Calculated properties

Compound; Space group; Case; Functional; Remark; Result
ordered Ga0.125Al0.875N; Cm; substitutional Pt on the Al site (PtAl), an ordered alloy, on the 2a site with 4 N neighbours at a mean 1.90 Å; HSE06 hybrid DFT; -; emission FWHM at room temperature for hole capture in charge state -1 0.55 eV
CuAu-ordered GaAlAs2; P-4m2; C on Ga's site, an ordered alloy; DD-RSH-CAM; this method missed its lab check on levels; emission FWHM at room temperature for hole capture in charge state 0 0.25 eV
rhombohedral lithium niobate; R3c; substitutional Ru on the Li site (RuLi); HSE06 hybrid DFT; -; emission FWHM at room temperature for hole capture in charge state +2 0.67 eV
cubic yttrium oxide; -; substitutional Ag on the Y site (AgY), on the 8a site with 6 O neighbours at a mean 2.28 Å; HSE06 hybrid DFT; -; emission linewidth at room temperature for electron capture by the -1 charge state 0.70 eV
wurtzite cadmium selenide; P63mc; substitutional Ru on the Cd site (RuCd); HSE06 hybrid DFT; a charge may not be stable; emission linewidth at room temperature for electron capture by the +2 charge state 0.33 eV
wurtzite ZnO; P63mc; Ir on Zn's site; DD-RSH-CAM; -; emission linewidth at room temperature for electron capture by the +3 charge state 0.79 eV
C; Fd-3m; La on C's site; HSE06 hybrid DFT; "not converged with the cell's size; not checked against measurements"; emission FWHM at room temperature for hole capture in charge state -1 0.39 eV
ordered Sc0.125Al0.875N; Cm; substitutional Fe on the Sc site (FeSc), an ordered alloy; DD-RSH-CAM; this method missed its lab check on levels; emission FWHM at room temperature for hole capture in charge state -1 0.64 eV
BN; F-43m; interstitial Mo; DD-RSH-CAM; "a lower state may be missing; not converged with the cell's size; this method missed its lab check on levels"; emission linewidth at room temperature for electron capture by the +1 charge state 0.63 eV
indium gallium zinc oxide (ZnInGaO4); R3m; substitutional Pt on the Zn site (PtZn); HSE06 hybrid DFT; -; emission linewidth at room temperature for electron capture by the +2 charge state 0.67 eV
magnesium aluminate spinel; Fd-3m; substitutional C on the O site (CO); HSE06 hybrid DFT; -; emission FWHM at room temperature for hole capture in charge state -1 0.77 eV
rhombohedral yttrium oxyfluoride; R-3m; substitutional Ta on the Y site (TaY); DD-RSH-CAM; -; emission FWHM at room temperature for hole capture in charge state +1 0.85 eV
diamond-cubic germanium; Fd-3m; Mo interstitial (Mo(i)); DD-RSH-CAM; "an unsure finite-size correction; a lower state may be missing; this method missed its lab check on levels"; emission linewidth at room temperature for electron capture by the +1 charge state 0.16 eV
Pb2ZrTiO6; R3m; interstitial Ru; DD-RSH-CAM; "a lower state may be missing; this method missed its lab check on levels"; emission FWHM at room temperature for hole capture in charge state +1 0.49 eV
2H-WS2; P63/mmc; Br on S's site; DD-RSH-CAM; this method missed its lab check on levels; emission FWHM at room temperature for hole capture in charge state 0 0.29 eV
tetragonal zirconia; -; K interstitial (K(i)); DD-RSH-CAM; "a lower state may be missing; the carriers may be the host's own; this method missed its lab check on levels"; emission FWHM at room temperature for hole capture in charge state 0 0.47 eV